First-principles data

Sn5Ge3Si4 (P1, No. 1), neutral vacancy on the germanium sublattice (V_Ge) (next to 2 Si and 2 Sn), 24-atom supercell, referenced to the pure elements | TM (remark: doubtful: it includes the strain energy of another functional's geometry) | formation energy: 1.1 eV